OH-terminated m-ZrO2(-111) (4.5 bridging OH nm⁻²), C atom (bonded to 2 O, and to O and Zr of the surface) of intact adsorbed CO2, surface coverage 0.75 nm⁻² / r²SCAN+rVV10 (remark: a bond of the surface opens) / C-O bond length (min): 1.24 Å / length of the longest carbon–oxygen bond: 1.27 Å / C–O(surf) bond length: 1.36 Å / C–Zr(surf) bond length: 2.66 Å / height h above the top non-H atom of the adsorbate-free slab: 0.2 Å